Simulation summary

PET-OMAD-S (machine-learned potential) run on Mg2Si (Fm-3m), +3% biaxial strain in the (110) plane finished: energy relative to the unstrained cell = 13.59 meV/atom, mean in-plane stress, positive in tension = 3.279 GPa
CHGNet 0.3.0 (machine-learned potential) run on AgAlO2 (P63/mmc), +1.5% biaxial strain in the (11-20) plane, other dimensions held finished: energy relative to the unstrained cell = 4.779 meV/atom, mean in-plane stress, positive in tension = 4.311 GPa
TPSS run on CaMn2P2 (P-3m1), +0.75% uniaxial strain along [0001] (remark: doubtful) finished: energy relative to the unstrained cell = 0.378 meV/atom, uniaxial stress, positive in tension = 1.111 GPa
PET-OMAD-S (machine-learned potential) run on V5Ru (Cmmm), -0.75% biaxial strain in the (100) plane finished: energy relative to the unstrained cell = 1.209 meV/atom, mean in-plane stress, positive in tension = -2.032 GPa
DFT (LDA) run on CsTiO6Cl (P312), +2.4% biaxial strain in the (0001) plane finished: energy relative to the unstrained cell = 12.33 meV/atom, mean in-plane stress, positive in tension = 5.768 GPa
PET-OMat-S (machine-learned potential) run on MgSe2Sr (No. 166), +1% (0001) biaxial strain finished: energy relative to the unstrained cell = 1.467 meV/atom, mean in-plane stress, positive in tension = 0.902 GPa
DFT-PBEsol run on MoO8V2 (No. 35), -1% uniaxial strain parallel to [100] finished: energy relative to the unstrained cell = 0.851 meV/atom, uniaxial stress, positive in tension = -2.053 GPa
DFT-PBEsol run on ordered Sr0.25Ca0.75O (No. 221), +2% (001) biaxial strain finished: energy relative to the unstrained cell = 7.629 meV/atom, mean in-plane stress, positive in tension = 4.226 GPa
DFT-r2SCAN run on PdSe2 (Pa-3), +0.75% biaxial strain in the (001) plane finished: energy relative to the unstrained cell = 0.655 meV/atom, mean in-plane stress, positive in tension = 0.639 GPa
DFT-PBEsol run on Cd2Rb2S4Sr (No. 12), -1% (001) biaxial strain finished: energy relative to the unstrained cell = 1.175 meV/atom, mean in-plane stress, positive in tension = -0.688 GPa
DFT-r2SCAN run on O2SSc2 (No. 164), -4.5% uniaxial strain parallel to [0001] finished: energy relative to the unstrained cell = 17.99 meV/atom, uniaxial stress, positive in tension = -9.189 GPa
DFT-PBEsol run on AgB2CuS4 (No. 82), +1.2% (100) biaxial strain finished: energy relative to the unstrained cell = 1.905 meV/atom, mean in-plane stress, positive in tension = 1.716 GPa
MACE-MPA-0 (machine-learned potential) run on Ge3MoSiW (No. 8), +1% uniaxial strain parallel to [100] finished: energy relative to the unstrained cell = 1.491 meV/atom, uniaxial stress, positive in tension = 3.152 GPa
DFT (LDA) run on ordered Mg0.5Zn0.5O (No. 31), +0.8% (001) biaxial strain finished: energy relative to the unstrained cell = 0.546 meV/atom, mean in-plane stress, positive in tension = 1.031 GPa
r2SCAN+rVV10 run on alpha-TeO2 (P41212), +1.2% uniaxial strain along [100] finished: energy relative to the unstrained cell = -0.052 meV/atom, uniaxial stress, positive in tension = -0.090 GPa
DFT-PBEsol run on Cs2RbRhCl6 (Fm-3m), +4.5% shear strain between [110] and [001] finished: energy relative to the unstrained cell = 0.582 meV/atom, shear stress = 0.132 GPa